NbCO4 (space group C2/m) / r²SCAN+rVV10 / computed Eg: 2.98 eV
Y4MnFe2GaO12 (space group P21/c) / r2SCAN meta-GGA / incompressibility: 187 GPa
(111)-oriented CoBe2Si surface (space group Fm-3m), nonmagnetic calculation / r2SCAN meta-GGA (remark: perhaps lowered by a distortion) / surface energy: 0.79 J/m^2
CoPd3Ge2 (space group P-62m), compare: mixture / GGA-PBEsol / PBEsol equilibrium volume: 13.95 Å³ per atom / formation energy calculated with the PBEsol functional: -0.426 eV per atom / PBEsol max. site moment: 0.38 μ_B